Calculated properties

WC predicts that ordered AlP$_{0.6}$Sb$_{0.4}$ (space group #160) has a mean electron mass of 0.34 electron masses.

GLLB-SC predicts that ordered Mg$_{0.5}$Zn$_{0.5}$S$_{0.25}$Se$_{0.75}$ (space group #156) (under biaxial strain of -1% in the (0001) plane) has a calculated smallest direct gap of 3.289 eV.

r²SCAN gives Pd$_3$HgC (space group #221) a density of states within about 0.2 eV of the Fermi level of 0.677 states/eV per atom.

PBEsol predicts that a 2D sheet of BiSbTe$_3$ (remark: without LO-TO splitting) has a top optical phonon of 171 cm⁻¹.